Computed values

compound & system & theory & remark & result \\
\hline
conversion of adsorbed CHCHCCHCH and adsorbed oxygen into adsorbed CHCHCCHC and adsorbed OH on Rh(100) & - & r²SCAN+rVV10//rev-vdW-DF2 & not checked against measurements & reaction energy at infinite separation of the adsorbed species 0.33 eV \\
Al(C2H5)I2* splitting into AlI2* and C2H5* on the (110) facet of D0₂₃-ZrAl3, Al-terminated & - & r²SCAN+rVV10//rev-vdW-DF2 & this method puts whole depositions too far uphill & reaction energy at infinite separation of the adsorbed species 0.14 eV \\
Ir(100): cyclo[C(CH2)CCCHCH(O)]* → cyclo[C(CH)CCCHCH(O)]* + H* & - & rev-vdW-DF2 & not checked against measurements & reaction energy at infinite separation of the adsorbed species 0.26 eV \\
the reaction CH3CHCH2N(CH3)CH3* → CH3N(CH3)CH2CHCH2* + H* on Al/Cu-terminated θ-CuAl2(101) & - & rev-vdW-DF2 & not checked against measurements & reaction energy at infinite separation of the adsorbed species 0.26 eV \\
reaction Al(CH2CHCH2)(N(CH3)2)* → Al(N(CH3)2)* + CH2CHCH2* on Al-terminated NiAl(100) & - & rev-vdW-DF2 & this method puts whole depositions too far uphill & reaction energy at infinite separation of the adsorbed species -0.46 eV \\
otherwise H-covered Si(110) & reaction CH3* + H* → CH4(g) (recombinative desorption) at two top atoms that face each other across a trough (Si-CH3 and Ge-H), 1.25 nm² cell & r²SCAN+rVV10 & not checked against measurements & reaction energy to the separated products 1.70 eV; ΔE_r to the adsorbed state, before desorption 1.60 eV; desorption energy of the gaseous byproduct 0.10 eV \\
elementary step CCHCHCHCHC* + * → CCHCHCHCC* + H* on Pt(111) & - & optB88-vdW//rev-vdW-DF2 & not checked against measurements & reaction energy at infinite separation of the adsorbed species 0.48 eV \\
the reaction Ru(hfac)2(CO)2* + O* → Ru(hfac)2(CO)* + CO2* on Ru(0001) & hfac: hexafluoroacetylacetonate & r²SCAN+rVV10//rev-vdW-DF2 & this method puts whole depositions too far uphill & reaction energy at infinite separation of the adsorbed species -0.32 eV \\
loss of one H atom from adsorbed N2H4 to the Mo(321) surface, leaving NH2NH* and H*, at a bromine precoverage of 6.3 atoms per nm² & simulation cell of 1.11 nm² in the surface plane & optB88-vdW//rev-vdW-DF2 & not checked against measurements & reaction energy at infinite separation of the adsorbed species -0.79 eV \\
reaction Hf(CH3)2Cp2* → Hf(CH2)(CH3)Cp2* + H* on Hf/N-terminated HfN(100) & - & RPBE//rev-vdW-DF2 & this method puts whole depositions too far uphill; an adsorbed state has a lower form, perhaps behind a barrier & reaction energy at infinite separation of the adsorbed species -0.38 eV \\
α-cristobalite SiO2(101) with 4.9 single silanols per nm² & reaction O-SiHCl2* + OH → O-SiCl2(OH)* + H (ligand's substitution by a radical; following O-H* + SiHCl3 → O-SiHCl2* + HCl; the grafted Si is bonded to one O of the surface), 1.63 nm² cell & rev-vdW-DF2//r²SCAN+rVV10 & not checked against measurements & final-state energy with the by-product desorbed, referenced to the isolated reactants -1.87 eV \\